DFT results

compound, system, theory, remark, result
gallium nitride GaN, "P substitutional on N next to a vacant N site, charge 0, Cs symmetry, local vibrational mode: the 2nd highest of 3, mainly a stretch of Ga-P, in a phonon gap", RPBE at r2SCAN's lattice, "its lab check passed, but had no case like this", harmonic wavenumber 445 cm-1
amorphous SiO2 with 4.1 OH per nm², "band of the O-H stretch of OH bonded to Si (2 modes per cell) at the reacting site after the step O-H* + O-MoOCl3* → (O)2MoOCl2* + HCl (earlier: MoOCl4 binds at O-H and loses Cl as HCl), 1.5 nm² cell", PBEsol, "such values missed their lab check in r2SCAN+rVV10; one small patch, and a learned potential made the glass; another conformer than in r2SCAN+rVV10; the product may have lower forms", harmonic wavenumber (intensity-weighted mean) 3745 cm-1
indium phosphide InP, "Si substitutional on In next to a vacant P site, charge +1, Cs symmetry, local vibrational mode: the 2nd highest of 5", PBEsol at r2SCAN's lattice, -, "harmonic wavenumber (64-site cell, one k-point) 421 cm-1"
clean Mo(110), "band of the umbrella of CH3 bonded to C (4 modes per cell) at the reacting site after the step SiH3(NiPr2) → SiH3* + NiPr2*, 1.1 nm² supercell", PBEsol, such values missed their lab check in r2SCAN+rVV10; the product may have lower forms, harmonic wavenumber (intensity-weighted mean) 1327 cm-1
β-Si3N4(0001) covered with OH (6.0 nm⁻²) and NH (6.0 nm⁻²), "band of the O-H stretch of hydrogen-bonded OH bonded to Si (4 modes per cell) at the reacting site before the step O-H* + Hf(NMe2)4 → O-Hf(NMe2)3* + HNMe2, 1.5 nm² supercell", r2SCAN+rVV10, such values missed their lab check in r2SCAN+rVV10, harmonic wavenumber (intensity-weighted mean) 3610 cm-1; harmonic wavenumber with D in place of H 2627 cm-1
"hydroxylated α-Al2O3(0001), with 15.3 bridging OH per nm²", "gain peak (mostly the bend of OH bonded to two Al and Ru) in the infrared difference spectrum (after less before, reacting groups only, field normal to the surface, 20 cm-1 line width) of the step Ru(dmbd)(CO)3 → Ru(dmbd)(CO)2* + CO (dmbd = 2,3-dimethylbutadiene), 1.4 nm² cell", r2SCAN+rVV10, such values missed their lab check in r2SCAN+rVV10; the product may have lower forms, harmonic wavenumber 1137 cm-1
a-InGaZnO4 (6.9 OH/nm²), "gain peak (mostly the Si-H stretch of SiH3 bonded to O; the highest in wavenumber of 3 such) in the infrared difference spectrum (after less before, reacting groups only, field normal to the surface, 20 cm-1 line width) of the step O-H* + SiH3(NiPr2) → O-SiH3* + HNiPr2, 1.2 nm² supercell", r2SCAN+rVV10, "such values missed their lab check in r2SCAN+rVV10; one small patch, and a learned potential made the glass; the product may have lower forms", harmonic wavenumber 2231 cm-1
hydroxylated m-HfO2(-111) with 2.3 terminal and 2.3 bridging OH groups per nm², "band of the Hf-O stretch of OH bonded to Al and Hf (one mode per cell) at the reacting site after the step O-H* + AlEt3 → O-AlEt2* + C2H6, 1.3 nm² supercell", r2SCAN+rVV10, such values missed their lab check in r2SCAN+rVV10; the product may have lower forms, harmonic wavenumber 434 cm-1; harmonic wavenumber with D in place of H 405 cm-1
otherwise H-covered Si(001)-2×1, "band of the umbrella of GeH3 bonded to Ge (mixed with the umbrella of GeH3 bonded to Si; one mode per cell) at the reacting site after the step Ge2H6(g) → GeH3* + GeH3* (at the two atoms of one dimer (bare Si and bare Ge)), 2.4 nm² cell", r2SCAN+rVV10, the product may have lower forms, harmonic wavenumber 763 cm-1; harmonic wavenumber with D in place of H 548 cm-1
clean Ru(0001), "band of the rock of CH2 bonded to C and two Ru (mixed with the wag of CH2 bonded to C and two Ru; twist of CH2 bonded to C and two Ru; the highest in wavenumber of 3 such; one mode per cell) at the reacting site after the step Et* → CH2=CH2* + H* (earlier: Et is adsorbed alone), 1.0 nm² supercell", r2SCAN+rVV10, such values missed their lab check in r2SCAN+rVV10; the product may have lower forms, harmonic wavenumber 1119 cm-1; harmonic wavenumber with D in place of H 888 cm-1
clean W(110), "band of the antisymmetric deformation of CH3 bonded to Si and W (mixed with the umbrella of CH3 bonded to Si and W; the lower in wavenumber of 2 such; 2 modes per cell) at the reacting site after the step SiMe3(NMe2) → SiMe3* + NMe2*, 1.1 nm² supercell", PBEsol, such values missed their lab check in r2SCAN+rVV10; the product may have lower forms, harmonic wavenumber (intensity-weighted mean) 1215 cm-1
anatase TiO2(001) covered with terminal (on-top) OH at 4.7 per nm², "band of the O-H stretch of OH bonded to Ti (one mode per cell), 1.3 nm² supercell", PBEsol, such values missed their lab check in r2SCAN+rVV10; the real surface's full reconstruction is left out, harmonic wavenumber 3707 cm-1